Calculated properties

According to r2SCAN, Sr2Pt5Zn5 intermetallic (space group #47) has a spectral extent of optical hyperbolicity of 0.00 eV and an average interband contribution to Im(ε) in the 800–2500 nm range of 37. At the r2SCAN level, magnesium cobalt boride (MgCoB4) (space group #55) shows an average volume of magnesium atoms by Bader partitioning of 4.9 Å3, an average volume of cobalt atoms by Bader partitioning of 9.5 Å3 and an average volume of boron atoms by Bader partitioning of 9.0 Å3. According to r2SCAN+U shifted to the HSE06 gap, bismuth magnesium cobalt oxide (BiMgCoO5) (space group #14) has a calculated offset of the absorption onset above the band gap of 0.37 eV, a direct absorption onset at α = 10 μm⁻¹ of 2.89 eV, a direct absorption coefficient at 589 nm of 0.00 per μm and an ideal solar cell efficiency η (thickness L = 0.5 μm, direct absorption) of 10.6 %. At the r2SCAN level, MgGa2 intermetallic (space group #191) shows a volume-normalized absorption cross section of a small nanosphere in water (400–700 nm) of 5.8 μm²/μm³ and a volume-normalized absorption cross section of a small nanosphere in water (700–1350 nm) of 1.1 μm²/μm³.